First-principles data

According to ωB97M-V//ωB97X-D3(BJ), the gas-phase ion-pair formation e⁻ + AlMe(NH3) → Al(NH3)⁺ + CH3⁻ + e⁻ (remark: not checked against measurements) has a thermodynamic threshold energy at 0 K of 7.71 eV. At the HSE06 on r²SCAN geometries level, an O atom (neighbours Ga at 1.85 Å (which has 4 O), Zn at 1.86 Å (2 O), Ga at 1.87 Å (4 O); 3.16 Å from the defect) at an O vacancy (charge +1; the missing O was bonded to 2 Ga and 2 Zn; nearest metals Zn at 1.8 Å, Ga at 2.1 Å, Ga at 2.4 Å, Zn at 2.6 Å and Ga at 3.1 Å) in amorphous InGaZnO4 of low density (5.53 g/cm³) (remark: not checked against measurements; a learned potential made the glass; this form is never the stable one in HSE06) shows a contact hyperfine parameter for O-17 of -71.0 MHz, a ¹⁷O hyperfine principal value (smallest in magnitude) of -52.0 MHz, an intermediate-magnitude principal component of the oxygen-17 hyperfine interaction of -52.0 MHz and a ¹⁷O hyperfine tensor eigenvalue of greatest magnitude of -108 MHz. According to r²SCAN-D4//ωB97X-D3(BJ), the gas-phase dissociative electron attachment e⁻ + Sc(SH) → Sc + SH⁻ (remark: not checked against measurements; a ground state's spin is unsure) has a thermodynamic threshold energy at 0 K of 1.40 eV. According to PBEsol ΔSCF on HSE06 geometries, a Si atom (bonded to 3 O at 1.71 to 1.87 Å; 1.6 Å from the defect's centre; 2.1 Å into the amorphous SiO2 from the interface) at an O vacancy (charge -2; 3.1 Å into the amorphous SiO2 from the interface) in a stack of bilayer of a-HfO<sub>2</sub> on top of a-SiO<sub>2</sub> (remark: atoms' shifts narrowly missed their lab check; one small model of the interface; the frozen core made Si's shifts 12% too large in test molecules) has a Si 2p CLS vs. mean BE inside defect-free a-SiO<sub>2</sub> of -2.71 eV, an initial-state contribution to the Si 2p core-level shift relative to the mean line position inside defect-free amorphous SiO<sub>2</sub> of -1.93 eV and a core-hole relaxation contribution to the Si 2p chemical shift vs. the defect-free a-SiO<sub>2</sub> interior average of -0.78 eV. At the r²SCAN+rVV10 level, vacancy-containing Hf<sub>0.5</sub>Zr<sub>0.5</sub>O<sub>2</sub>, antipolar o-phase (Pbca), 1.56% of O lattice sites unoccupied without compensation (clamped to the polar phase's (001) plane at -2% biaxial strain, in its own lowest orientation, one quasi-random Hf16Zr16O63 cell) shows an average effective coordination number of Hf of 6.8, an average bond length of Hf of 2.137 angstrom, an average effective coordination number of Zr of 6.6, an average bond length of Zr of 2.146 angstrom, an average effective coordination number of O of 3.4 and an average bond length of O of 2.139 angstrom. At the PBEsol level, the Σ53 (720)[001] symmetric tilt grain boundary in fcc Al (remark: not checked against measurements; the work of separation may be too high) shows a work of separation, W<sub>sep</sub> of 1.79 J m⁻². At the PBEsol on r²SCAN+rVV10 geometries level, the 6-cation-layer free-standing (10-10) slab of hexagonal wurtzite GaN (P63mc) (2×1 cell, with 2 H2O taken up on each face per 33 Å² cell) (remark: not checked against measurements; sensitive to the arrangement of H) shows a magnitude of the vacuum-level step across the film of 0.00 eV. At the B2GP-PLYP-D3(BJ)//ωB97X-D3(BJ) level, gaseous RuH(PF3)2⁻ (singlet, anion of: hydridobis(trifluorophosphine)ruthenium) shows a triplet energy relative to the singlet (without ZPE) of 0.69 eV. According to r2SCAN, an isolated 0.66 nm thick (100) slab of CoSi (P2<sub>1</sub>3) (12 atomic layers, both faces Co/Si-terminated and cut 0.87 Å above the next Co/Si layer, with 5.2 N atoms/nm² adsorbed in an ordered layer on the top face, 300 K, current along the more conductive in-plane <100> axis, by projection on atomic spheres) (remark: magnetic here, unlike the bulk, perhaps spuriously; functionals differ widely on its moments) has a fraction of the ballistic conductance carried by layer 6 from the top (Si) of 1.5 %, a fraction of the ballistic conductance carried by layer 7 from the top (Si) of 1.2 %, a fraction of the ballistic conductance carried by layer 8 from the top (Co) of 11.2 %, a fraction of the ballistic conductance carried by layer 9 from the top (Co) of 23.3 %, a fraction of the ballistic conductance carried by layer 10 from the top (Si) of 3.0 % and a fraction of the ballistic conductance carried by layer 11 from the top (Si) of 2.0 %. According to HSE06, an interstitial nitrogen atom in AlAs has a N–As nearest-neighbour bond length for charge +1 of 1.78 angstrom, a N–Al nearest-neighbour bond length for charge 0 of 1.82 angstrom, a N–Al nearest-neighbour bond length for charge -1 of 1.77 angstrom and a N–Al nearest-neighbour bond length for charge -3 of 1.90 angstrom. According to DD-PBE0, one added water molecule (whole or as two hydroxyls) in amorphous In-Ga-Zn oxide (In:Ga:Zn = 5:1:3) (at a site beside a void where it rests at charge 0 as two hydroxyls, with O bonded to Zn at 1.93 Å, In at 2.14 Å, and O bonded to In at 2.18 Å, Zn at 2.22 Å, In at 2.25 Å, Fermi level at the conduction band minimum, against water vapour) (remark: a learned potential made the glass; not checked against measurements, and a related check on crystals missed; without dispersion; one site in one model) has a defect formation energy, q = 0 of -0.54 eV. At the DD-PBE0 on HSE06 geometries level, an interstitial hydrogen atom next to magnesium on the aluminum site in α-Al<sub>2</sub>O<sub>3</sub> (charge -1, spin 1/2, about C3 symmetry, nucleus: Al with 6 O at 1.83 to 2.02 Å, 3.65 Å from the atom with the most spin, mean of 3 alike) (remark: this charge is never the stable one; the isotropic part lacks core polarization) shows a ²⁷Al Fermi contact coupling A<sub>iso</sub> of 2.51 MHz and an axial part b of the aluminum-27 hyperfine interaction (A∥ = A<sub>iso</sub> + 2b) of 0.51 MHz. According to CCSD(T)//PBE0-D3(BJ), the gas-phase reaction Be(OMe)2 → Be(OMe) + OMe (remark: not checked against measurements) has a bond dissociation enthalpy, ΔH_298 of 513.3 kJ/mol. According to RPBE on r²SCAN geometries, silver on the nitrogen site in Ta<sub>2</sub>N (P-31m) (the lowest of the inequivalent sites, rich limits set by the pure elements or spontaneous vacancies, ignoring other compounds) (remark: not checked against measurements) has a dissolution energy of Ag from bulk Ag (Ta-rich) of 6.39 eV and a dissolution energy of Ag from bulk Ag (N-rich) of 8.74 eV. At the HSE06 ΔSCF on r²SCAN+rVV10 geometries level, an N atom (in C8H18MoN2; bonded to C and Mo; accepting an H bond from O; one of 2 alike) of the adsorbed product of the step O-Mo(NtBu)2(NMe2)* + H → O-Mo(NtBu)2* + HNMe2 (earlier: Mo(NtBu)2(NMe2)2 binds at O-H and loses NMe2 as HNMe2) on α-cristobalite SiO<sub>2</sub>(101) surface with 4.9 single silanol groups per nm² (coverage 0.61 per nm²) (remark: not checked against measurements; the product may have lower forms) shows a core-level N 1s binding-energy shift (relative to N bonded to C and Mo in gaseous Mo(NtBu)2(NMe2)2) of 0.74 eV. At the r²SCAN+rVV10 on rev-vdW-DF2 geometries level, Ga single atom on pristine 1H-phase TaS<sub>2</sub> monolayer, free-standing (remark: not checked against measurements; noisy, as this method makes the sheet falsely magnetic) shows a cross-layer diffusion barrier starting at the landing site of 4.78 eV.